Calculated properties

r²SCAN gives NbRh6Sn (P4/mmm) a mean Bader effective charge Q_B of Nb of 1.54 e, a mean Bader effective charge Q_B of Rh of -0.40 e and a mean Bader effective charge Q_B of Sn of 0.87 e. r²SCAN predicts that NdS2 (P4/nmm) has a mean Bader effective charge Q_B of Nd of 1.95 e and a mean Bader effective charge Q_B of S of -0.98 e.